HSE06 run on Ir3RuSr8 [Pm-3m, cubic] finished: near-Fermi-level density of states (DOS, window half-width ≈ 0.4 eV) = 0.602 states/eV per atom